First-principles data

With r2SCAN, we obtain for a slab model of the (010) surface of SrYAuSe3 (thickness ≈ 8 Å, indices referred to the ordered cell, S substituted for the outermost Se) a conduction band minimum below the vacuum level of 3.40 eV.
With PBEsol, we obtain for neutral antisite Se on the Ag sublattice (site 3 of 3) in Ag5SnSe6 (C2/m) (supercell size: 36 atoms, reference: pure elements) a ΔEf of 0.27 eV.
Calculations on a neutral Sr vacancy in Sr2ZrAlO6 (Fm-3m) (supercell of 30 atoms) with PBEsol yield a DOS near EF (about ±0.4 eV) of 0.661 states/eV per atom.
Calculations on the (100) surface of BaPtGa (P4/nmm) (11.6 Å film) with HSE06 (remark: doubtful: it includes the strain energy of another functional's geometry) yield a surface energy of 0.65 J/m2.
With sX-LDA, we obtain for a Mg2Cd2S3Te(11-20) slab (P3m1) (slab thickness = 6.3 Å) a calculated Eg of 2.38 eV.
Calculations on neutral O in an interstitial position in TiSi (Cmcm) (supercell of 24 atoms) with PBEsol yield a DOS near EF (about ±0.4 eV) of 0.474 states/eV per atom.
With HSEsol, we obtain for Mo2VSnS8 (Imm2) a calculated Eg of 0.00 eV.
Calculations on a Mo2RuTe4(010) slab (P-1) (slab thickness = 13.9 Å) with LAK yield a conduction band minimum below the vacuum level of 4.32 eV.
Calculations on the (001) surface of Mg2PdSn2 (I41/amd) (14.7 Å film) with N12 yield a surface energy of 0.82 J/m2.
Calculations on a Ta2MoFe(110) slab (Fm-3m) (slab thickness = 6.6 Å) with LDA (remark: doubtful) yield a DOS near EF (about ±0.2 eV) of 1.109 states/eV per atom.
With r2SCAN, we obtain for Ta8In2SnPbC4 (Imm2) a Pb–neighbour distance averaged over the 12 closest atoms of 3.114 Å.
With PBEsol, we obtain for a Ba2CuGe2O7(100) slab (P-421m) (slab thickness = 12.7 Å) a surface energy of 1.38 J/m2.
With r2SCAN+rVV10, we obtain for 1T-ZrTe2 (P-3m1) (remark: doubtful) a DOS near EF (about ±0.4 eV) of 0.237 states/eV per atom.
With PBEsol, we obtain for a NaH3ZnO3(100) slab (P42bc) (slab thickness = 10.7 Å) a valence band maximum below the vacuum level of 5.49 eV.
Calculations on Mg incorporated on the Bi sublattice in GeBi2Te4 (R-3m) (on 1 of 8 sublattice sites) with r2SCAN+rVV10 yield a substitutional energy of -0.88 eV.
With PBEsol+SOC, we obtain for a slab model of the (110) surface of CeAl (~9 Å thick, outermost Ce replaced by La) a DOS near EF (about ±0.2 eV) of 2.356 states/eV per atom, a highest spin moment of any atom of 0.615 μB and a maximum absolute m_orb over all atomic sites of 0.398 μB.